Calculated properties

TASK run on MgO6Sn2Zn (space group No. 146) finished: mean electron mass = 0.32 electron masses
r²SCAN run on cubic Ag2O (space group Pn-3m) (remark: doubtful: the gap is so narrow that the bands may be inverted) finished: mean electron mass = 0.52 electron masses [observed: electron mass 0.7 m_e]
LAK run on n = 2 Ruddlesden–Popper O7Sr3Ti2 finished: mean electron mass = 0.69 electron masses
rSCAN run on Al2Ga3InN6 (space group No. 156) finished: mean electron mass = 0.22 electron masses
r²SCAN run on AlGa3P4 (space group No. 215), -2.4% (001) biaxial strain finished: mean electron mass = 0.32 electron masses
PBE run on CuGaO4Si (space group No. 9), +0.5% (001) biaxial strain finished: mean electron mass = 1.43 electron masses
r²SCAN run on Bi4K2S7 (space group No. 15) finished: mean electron mass = 0.98 electron masses
PBEsol run on Ge3N8Si3 (space group No. 5), -3% (001) biaxial strain finished: mean electron mass = 0.50 electron masses